Calculated properties

Li2CaNiF6 [R3] / r2SCAN+U shifted to the HSE06 gap / threshold energy for direct absorption of 1 per micrometer: 6.66 eV / theoretical absorption onset energy minus bandgap: 0.06 eV / threshold energy for direct absorption of 10 per micrometer: 8.19 eV / optical absorption coefficient for vertical transitions at a wavelength of 589 nm: 0.00 per μm / ideal solar cell efficiency for a 0.5 μm thick absorber with direct absorption only: 0.0 %
Ca4Te3Br2 [C2/m, #12] / r2SCAN+rVV10 / energy above hull (E_hull): 44 meV atom⁻¹ / cohesive energy of the solid: 4.15 eV atom⁻¹ / density: 3.88 g/cm³ / spin-orbit-corrected formation energy per atom: -1.999 eV atom⁻¹
Cs3Pb2MgF9 [P-3m1] / r2SCAN meta-GGA / n(F 2p) per atom summed over filled states: 5.7 / band center ε_2p − E_VBM of occupied F states: -2.69 eV
GaZn2Fe5 [I4/mmm, #139] / r2SCAN meta-GGA / V/N: 12.4 Å³ per atom
RhLiNa2Cl6 [R3, #146] / r2SCAN meta-GGA / ΔHf: -1.59 eV atom⁻¹
U2KRb2O7 [Cmcm, #63] / r2SCAN+U shifted to the HSE06 gap / index of refraction along a at a wavelength of 589 nm: 1.97 / refractive index along the b axis at 589 nm: 1.99 / index of refraction along c at a wavelength of 589 nm: 1.97
Tl3LiTe2S6 [C2/m, #12] / r2SCAN meta-GGA / electron m* at 5° relative to [10−1]: 0.092 m0 / electron m* at 2° relative to [101]: 0.27 m0 / me* along b: 0.37 m0
HfAs2 [I4/mcm, #140] / r2SCAN meta-GGA / EFG tensor eigenvalue Vzz for Hf: -4.84 ×10²¹ V/m² / asymmetry parameter η of the Hf EFG tensor: 0.00 / absolute value of the nuclear quadrupole coupling constant of hafnium: 395 MHz / position of the highest-frequency peak in the hafnium NQR spectrum: 84.6 MHz / EFG tensor eigenvalue Vzz for As: 17.1 ×10²¹ V/m² / asymmetry parameter η of the As EFG tensor: 0.51
ZnCo2MnN [P4/mmm, #123] / r2SCAN meta-GGA / bulk modulus B: 178 GPa
CuLa2Si3 [Imm2, #44] / r2SCAN meta-GGA / ωp: 3.13 eV / √⟨v_F²⟩: 4.11 ×10⁵ m/s / ρ0λ product: 22.8 ×10⁻¹⁶ Ω m² / smallest principal plasma frequency: 2.70 eV / maximum Drude plasma frequency: 3.42 eV / best-axis ρλ: 19.4 ×10⁻¹⁶ Ω m²
ZrAg3RbSe4 [P-43m, #215] / r2SCAN+rVV10 / EFG tensor eigenvalue Vzz for Rb: 0.00 ×10²¹ V/m² / EFG tensor eigenvalue Vzz for Ag: -3.71 ×10²¹ V/m² / asymmetry parameter η of the Ag EFG tensor: 0.00 / EFG tensor eigenvalue Vzz for Zr: 0.00 ×10²¹ V/m² / EFG tensor eigenvalue Vzz for Se: -13.1 ×10²¹ V/m² / asymmetry parameter η of the Se EFG tensor: 0.00
PtMgCa [Pnma, #62] / r2SCAN meta-GGA / worst-axis resistivity scaling figure of merit ρ0 × λ: 21.0 ×10⁻¹⁶ Ω m²